{"compound": "CrHfWN3", "space_group": "P3m1, no. 156", "method": "HSE06", "ΔEf [eV/atom]": -0.43}
{"compound": "w-BAs", "method": "PBEsol", "ΔEf [eV/atom]": -0.01}
{"compound": "ScIn4N5", "space_group": "I4/m, no. 87", "method": "HSE06", "ΔEf [eV/atom]": -0.17}
{"compound": "Zn4S2SeTe", "space_group": "R3m, no. 160", "method": "r2SCAN", "remark": "doubtful: it includes the strain energy of another functional's geometry", "ΔEf [eV/atom]": -0.48}
{"compound": "Ag2CuGeS4", "space_group": "I-4, no. 82", "method": "r2SCAN+rVV10", "remark": "doubtful: it includes the strain energy of another functional's geometry", "ΔEf [eV/atom]": -0.35}
{"compound": "Cd2ZnS2Te", "space_group": "P3m1", "method": "PBEsol", "ΔEf [eV/atom]": -0.48}
{"compound": "Co2GeS4", "space_group": "I-42m, no. 121", "method": "HSE06", "remark": "doubtful: it includes the strain energy of another functional's geometry", "ΔEf [eV/atom]": -0.70}
{"compound": "NaGeO6I", "space_group": "P312, no. 149", "method": "MS0", "ΔEf [eV/atom]": -1.23}
{"compound": "Fe2InB2", "space_group": "Cmmm", "method": "LDA", "remark": "not the ground state; doubtful: it includes the strain energy of another functional's geometry", "ΔEf [eV/atom]": -0.13}
{"compound": "RbLaIn2Br6", "space_group": "R3, no. 146", "method": "r2SCAN", "ΔEf [eV/atom]": -1.70}
{"compound": "AlPSiS", "space_group": "P3m1, no. 156", "method": "GAM", "remark": "doubtful: it includes the strain energy of another functional's geometry", "ΔEf [eV/atom]": -0.18}
{"compound": "CGeSi3", "space_group": "R3m, no. 160", "method": "PET-MAD-S 1.6 (machine-learned potential)", "ΔEf [eV/atom]": 0.34}
{"compound": "ErLuV2O8", "space_group": "I-4", "method": "PBEsol", "ΔEf [eV/atom]": -2.98}
{"compound": "Ba2In6BiSb", "space_group": "Amm2", "method": "PET-OMat-S (machine-learned potential)", "remark": "doubtful: it relaxed to a cell whose proportions differ from the given one's by over 8%", "ΔEf [eV/atom]": -0.34}
{"compound": "Al4Se3S", "space_group": "Cm, no. 8", "method": "r2SCAN+D3(BJ)", "ΔEf [eV/atom]": -0.87}
{"compound": "MgCdO2", "space_group": "R-3m, no. 166", "method": "SevenNet-0 (machine-learned potential)", "ΔEf [eV/atom]": -1.84}
{"compound": "CuSbTe", "space_group": "Pmn21, no. 31", "method": "AM05", "ΔEf [eV/atom]": 0.00}
{"compound": "HfW4Se10", "space_group": "P-3m1, no. 164", "method": "N12", "remark": "doubtful: it includes the strain energy of another functional's geometry", "ΔEf [eV/atom]": -0.46}
{"compound": "V2NbSb", "space_group": "Ama2", "method": "LAK", "remark": "doubtful: it includes the strain energy of another functional's geometry", "ΔEf [eV/atom]": -0.20}
{"compound": "Pt2Ge2TeS", "space_group": "P21, no. 4", "method": "PBEsol", "ΔEf [eV/atom]": -0.51}
{"compound": "TaPd6Zn", "space_group": "P4/mmm, no. 123", "method": "HSE06", "remark": "doubtful: it includes the strain energy of another functional's geometry", "ΔEf [eV/atom]": -0.63}
{"compound": "CGe2Pb3Si2", "space_group": "Cm, no. 8", "method": "TPSS", "remark": "doubtful: it includes the strain energy of another functional's geometry", "ΔEf [eV/atom]": 0.57}
{"compound": "TaNb2Pt3Al6", "space_group": "Cmmm", "method": "PBEsol", "ΔEf [eV/atom]": -0.62}
{"compound": "Na2LiSb", "space_group": "P63/mmc", "method": "WC", "remark": "doubtful: it includes the strain energy of another functional's geometry", "ΔEf [eV/atom]": -0.51}
{"compound": "TaNb2TiC4", "space_group": "P3m1, no. 156", "method": "PET-OMat-S (machine-learned potential)", "ΔEf [eV/atom]": -0.20}
{"compound": "HgZn7S7Se", "space_group": "P3m1, no. 156", "method": "LDA", "remark": "doubtful: it includes the strain energy of another functional's geometry", "ΔEf [eV/atom]": -0.76}
{"compound": "Hg2MgSe2Te", "space_group": "Immm, no. 71", "method": "PBEsol", "ΔEf [eV/atom]": -0.38}
{"compound": "TiSi3C4", "space_group": "R3m, no. 160", "method": "r2SCAN+rVV10", "remark": "doubtful: it includes the strain energy of another functional's geometry", "ΔEf [eV/atom]": -0.28}
{"compound": "Nb4CN3", "space_group": "Pmm2", "method": "r2SCAN", "ΔEf [eV/atom]": -1.09}
{"compound": "MnFe7N2", "space_group": "I4/mmm, no. 139", "method": "PET-OMat-S (machine-learned potential)", "remark": "not the ground state", "ΔEf [eV/atom]": -0.07}
{"compound": "Ag2Si", "space_group": "P4/nmm", "method": "HSE06", "ΔEf [eV/atom]": 0.34}
{"compound": "ScGaWO6", "space_group": "P-31c", "method": "HSE06", "ΔEf [eV/atom]": -2.40}